Computed values

Ti2CoAl (space group R3m); DFT-PBEsol; density of states within about 0.2 eV of the Fermi level 0.982 states/eV per atom; mean Fermi velocity 1.950 10⁵ m/s; largest spin moment on one atom 0.128 μB
orthorhombic Ga6AuRu5 (001) (space group Immm), 6.4 Å thin film; optB88-vdW (remark: doubtful); density of states within about 0.2 eV of the Fermi level 0.943 states/eV per atom
tetragonal Cu2AgMg3 (110) (space group P4/mmm), 8.8 Å thin film; DFT-PBEsol (remark: doubtful); density of states within about 0.2 eV of the Fermi level 0.406 states/eV per atom
In3Se4 (space group R-3m), sheet, 1 layer; r2SCAN+D3(BJ); density of states within about 0.2 eV of the Fermi level 0.163 states/eV per atom
monoclinic SnAuPd4 (100) (space group C2/m), 16.7 Å thin film; r2SCAN+SOC; density of states within about 0.2 eV of the Fermi level 0.443 states/eV per atom
orthorhombic Sn4Co (010) (space group Ccce), 23.0 Å thin film; DFT (LDA) (remark: doubtful); density of states within about 0.2 eV of the Fermi level 0.388 states/eV per atom
monoclinic NbTiCN (110) (space group C2/m), 7.8 Å thin film; DFT-PBEsol; density of states within about 0.2 eV of the Fermi level 0.399 states/eV per atom
Ta2Pt4Ni3 (space group C2/m), (001) surface, 7.5 Å film; HISS; density of states within about 0.2 eV of the Fermi level 0.626 states/eV per atom